Calculated properties

Task: estimate the RPBE result for a (001)-oriented surface of Ca1 Co1 Si1 (space group P4/nmm, no. 129) (remark: relaxed again to a c axis 16% longer than its try's).
Answer: ΔE_H (RPBE) -0.10 eV, ΔE_N (RPBE) -0.98 eV and RPBE adsorption energy of H relative to that of N 0.88 eV

Task: estimate the RPBE result for a (0001)-oriented surface of platinum dibismuthide (PtBi2) (space group P-3m1, no. 164).
Answer: ΔE_H (RPBE) 0.51 eV, CO adsorption energy (RPBE) 0.01 eV and H adsorption energy minus CO adsorption energy (RPBE) 0.50 eV

Task: estimate the RPBE result for a (210)-oriented surface of Co1 Ga2 Ir1 (space group Fm-3m, no. 225).
Answer: ΔE_H (RPBE) -0.54 eV, ΔE_S (RPBE) -1.23 eV and RPBE adsorption energy of H relative to that of S 0.69 eV

Task: estimate the RPBE result for a (100)-oriented surface of spinel CuRh2S4.
Answer: ΔE_H (RPBE) -0.35 eV

Task: estimate the RPBE result for a (110)-oriented surface of Heusler Co2FeGe (space group Fm-3m, no. 225).
Answer: ΔE_H (RPBE) -0.56 eV, ΔE_N (RPBE) -0.18 eV and RPBE adsorption energy of H relative to that of N -0.37 eV

Q: What does RPBE give for a (110)-oriented surface of Al1 Co1 Fe1 Si1 (space group F-43m, no. 216)?
A: The ΔE_H (RPBE) is -0.45 eV, the CH3 adsorption energy (RPBE) is 0.82 eV and the H adsorption energy minus CH3 adsorption energy (RPBE) is -1.27 eV.

Q: What does RPBE give for the (31-1) surface of Tb2W2C3 (space group C2/m)?
A: The ΔE_H (RPBE) is -0.97 eV, the ΔE_N (RPBE) is -1.12 eV and the RPBE adsorption energy of H relative to that of N is 0.15 eV.

Task: estimate the RPBE result for a (0001)-oriented surface of B12 Mg2 Nb3 Zr2 (space group R-3m, no. 166).
Answer: ΔE_H (RPBE) -0.09 eV, CH3 adsorption energy (RPBE) 1.11 eV and H adsorption energy minus CH3 adsorption energy (RPBE) -1.20 eV

Q: What does RPBE give for a (01-12)-oriented surface of Mo9 S11 Tl2 (space group R-3c, no. 167)?
A: The ΔE_H (RPBE) is 0.40 eV.

Task: estimate the RPBE result for the (001) surface of MgZr2As3 (space group Immm).
Answer: ΔE_H (RPBE) 0.54 eV, CO adsorption energy (RPBE) -0.65 eV and H adsorption energy minus CO adsorption energy (RPBE) 1.19 eV

Q: What does RPBE give for a (110)-oriented surface of In1 Ni4 U1 (space group F-43m, no. 216)?
A: The ΔE_H (RPBE) is -0.32 eV, the CO adsorption energy (RPBE) is -1.48 eV and the H adsorption energy minus CO adsorption energy (RPBE) is 1.16 eV.

Task: estimate the RPBE result for a (0001)-oriented surface of Al1 Cu6 Ga1 (space group P-6m2, no. 187).
Answer: ΔE_H (RPBE) -0.13 eV, CH3 adsorption energy (RPBE) 1.05 eV and H adsorption energy minus CH3 adsorption energy (RPBE) -1.18 eV

Task: estimate the RPBE result for a (10-14)-oriented surface of Ac2 Bi1 Te1 (space group R-3m, no. 166).
Answer: ΔE_H (RPBE) 0.20 eV, CO adsorption energy (RPBE) -0.45 eV and H adsorption energy minus CO adsorption energy (RPBE) 0.66 eV

Q: What does RPBE give for a (110)-oriented surface of Te4 Ti4 Zr1 (space group I4/m, no. 87)?
A: The ΔE_H (RPBE) is -0.30 eV.

Task: estimate the RPBE result for the (011) surface of CrFeP2 (space group Pmc21).
Answer: ΔE_H (RPBE) -0.36 eV

Q: What does RPBE give for the (105) surface of DyPtGe2 (space group Immm)?
A: The ΔE_H (RPBE) is 0.01 eV, the CH3 adsorption energy (RPBE) is 0.76 eV and the H adsorption energy minus CH3 adsorption energy (RPBE) is -0.74 eV.

Task: estimate the RPBE result for a (110)-oriented surface of Fe2 Sb1 Te3 (space group Pm, no. 6).
Answer: ΔE_H (RPBE) 0.04 eV, ΔE_O (RPBE) 1.23 eV and RPBE adsorption energy of H relative to that of O -1.19 eV

Task: estimate the RPBE result for a (100)-oriented surface of Pt2 Th1 (space group Fd-3m, no. 227).
Answer: ΔE_H (RPBE) -0.74 eV, CH3 adsorption energy (RPBE) -0.06 eV and H adsorption energy minus CH3 adsorption energy (RPBE) -0.68 eV

Q: What does RPBE give for the (010) surface of Cu2Al (space group Cmcm)?
A: The ΔE_H (RPBE) is 0.12 eV, the CH3 adsorption energy (RPBE) is 0.84 eV and the H adsorption energy minus CH3 adsorption energy (RPBE) is -0.71 eV.

Q: What does RPBE give for the (21-30) surface of breithauptite (NiSb) (space group P63/mmc)?
A: The ΔE_H (RPBE) is -0.22 eV, the CH3 adsorption energy (RPBE) is 1.04 eV and the H adsorption energy minus CH3 adsorption energy (RPBE) is -1.26 eV.

Q: What does RPBE give for a (110)-oriented surface of Au2 Pa1 Sn1 (space group Fm-3m, no. 225)?
A: The ΔE_H (RPBE) is -0.03 eV, the CO adsorption energy (RPBE) is -0.75 eV and the H adsorption energy minus CO adsorption energy (RPBE) is 0.73 eV.

Task: estimate the RPBE result for a (100)-oriented surface of C4 Hf3 W1 (space group Pm-3m, no. 221).
Answer: ΔE_H (RPBE) 0.00 eV, ΔE_N (RPBE) -0.06 eV and RPBE adsorption energy of H relative to that of N 0.06 eV

Q: What does RPBE give for a (100)-oriented surface of Nd1 Rh1 Si3 (space group I4mm, no. 107)?
A: The ΔE_H (RPBE) is -0.09 eV, the CH3 adsorption energy (RPBE) is 0.59 eV and the H adsorption energy minus CH3 adsorption energy (RPBE) is -0.68 eV.

Task: estimate the RPBE result for the (001) surface of TiNbPd8 (space group Amm2).
Answer: ΔE_H (RPBE) -0.25 eV, OH adsorption energy (RPBE) 0.74 eV and H adsorption energy minus OH adsorption energy (RPBE) -0.99 eV